We ran TASK on interstitial Si near the interface of HfO2/SiO2 on Si(001) (2.2 Å into the amorphous SiO2 from interface 2, the first interface of SiO2 with HfO2, bonded to 4 O at charge +2, bonded to 2 O at charge 0) (remark: one site in one model; a metastable level in HSE06; includes a wider rearrangement of the stack; the defect moves or rebonds away from this site; its depth differs with its charge; the same calculation in HSE06 missed its lab check) and found that its +1/0 CTL with respect to the VBM of Si is 0.01 eV.